crystal & symmetry & system & theory & remark & ΔHf [eV atom⁻¹] & experiment \\
\hline
NbTa & #221 & - & revPBE & - & 0.00 & - \\
tetragonal LaVO4 & I41/amd & - & PBEsol & - & -3.12 & - \\
AlB2N2P & #119 & - & MACE-MPA-0 (machine-learned potential) & - & -0.62 & - \\
galena (lead sulfide) & #225 & geometry optimized from Pmmn & PBEsol & - & -0.57 & formation enthalpy = -100 kJ/mol, or -0.518 eV/atom (298 K) \\
CsInSe2 & #140 & - & LDA & - & -0.93 & - \\
B1 lead selenide & - & - & LDA & - & -0.53 & formation enthalpy = -102.9 kJ/mol (298 K) \\
Na2HgSe2 & #139 & - & PBEsol+D3 & doubtful: it includes the strain energy of another functional's geometry & -0.70 & - \\
iridium oxide & #136 & - & PBE & - & -0.80 & formation enthalpy = -241.5 kJ/mol, or -0.8343 eV/atom (298 K) \\